First-principles data

r²SCAN+SOC gives MoMnCo6 (space group Pmm2, orthorhombic) a magnetocrystalline anisotropy constant of 0.082 MJ/m³ and a magnetic anisotropy energy (MAE) of 0.0068 meV per magnetic atom.

r²SCAN+SOC predicts that FePd6Ga (space group P4/mmm) has a magnetocrystalline anisotropy constant of -0.26 MJ/m³ and a magnetic anisotropy energy (MAE) of -0.19 meV per magnetic atom.

r²SCAN+SOC gives Heusler Ru2CrGe a magnetocrystalline anisotropy constant of 0.011 MJ/m³ and a magnetic anisotropy energy (MAE) of 0.0036 meV per magnetic atom.

r²SCAN+SOC predicts that NbMnCo2 (space group P4/mmm, tetragonal) has a magnetocrystalline anisotropy constant of 0.25 MJ/m³, a magnetic anisotropy energy (MAE) of 0.027 meV per magnetic atom, an anisotropy field of 0.48 T, a magnetic hardness parameter κ of 0.43 and an upper limit of the energy product of 310 kJ/m³.

r²SCAN+SOC gives clinopyroxene LiFeSi2O6 (space group C2/c, monoclinic) a magnetocrystalline anisotropy constant of 0.19 MJ/m³ and a magnetic anisotropy energy (MAE) of 0.12 meV per magnetic atom.

r²SCAN+SOC gives PdCr6S8 (space group R-3, rhombohedral) a magnetocrystalline anisotropy constant of -0.30 MJ/m³ and a magnetic anisotropy energy (MAE) of -0.084 meV per magnetic atom.

r²SCAN+SOC gives YCo2RuC (space group P4/mmm, tetragonal) a magnetocrystalline anisotropy constant of -0.87 MJ/m³ and a magnetic anisotropy energy (MAE) of -0.17 meV per magnetic atom.

r²SCAN+SOC predicts that Sc3Co7Al2 (space group R-3m, rhombohedral) has a magnetocrystalline anisotropy constant of 0.10 MJ/m³ and a magnetic anisotropy energy (MAE) of 0.015 meV per magnetic atom.

r²SCAN+SOC gives La2CoRuGe2 (space group P-4m2) a magnetocrystalline anisotropy constant of 0.043 MJ/m³ and a magnetic anisotropy energy (MAE) of 0.034 meV per magnetic atom.

r²SCAN+SOC predicts that Co2ZnGa5 (space group P4_2/m, tetragonal) has a magnetocrystalline anisotropy constant of -0.10 MJ/m³ and a magnetic anisotropy energy (MAE) of -0.040 meV per magnetic atom.

r²SCAN+SOC predicts that NbMnGa (space group Imma, orthorhombic) has a magnetocrystalline anisotropy constant of 0.64 MJ/m³ and a magnetic anisotropy energy (MAE) of 0.18 meV per magnetic atom.

r²SCAN+SOC predicts that Co2ZrIn (space group Fm-3m) has a magnetocrystalline anisotropy constant of -0.56 MJ/m³ and a magnetic anisotropy energy (MAE) of -0.11 meV per magnetic atom.